First-principles data

Q: What does HSE06 + transition-state theory with a kT/h prefactor give for a Si DB (SiO2≡Si•) near the SiO$_2$/strained Si$_{0.75}$Ge$_{0.25}$(110) interface (Si$_{0.75}$Ge$_{0.25}$ lattice-matched to Si) (1.4 Å into the amorphous SiO2 from interface 1, total charge 0, reaction: Si-F + H2O → Si-OH + HF) (remark: one path at one site in one model; an end point may not be fully relaxed; not checked against measurements)?
A: The log10 of the ZPE-corrected reverse rate constant in s⁻¹ at 125 °C is 1.4 and the log10 of the ZPE-corrected reverse rate constant in s⁻¹ at 400 °C is 6.3.